Calculated properties

## InGaAlBN$_4$ [#6]
PBE results
remark: doubtful: the cell and its end members may not have kept one structure
mixing enthalpy with respect to Pm InGaAl$_2$N$_4$ and Pm InGaB$_2$N$_4$: -6.860 meV atom⁻¹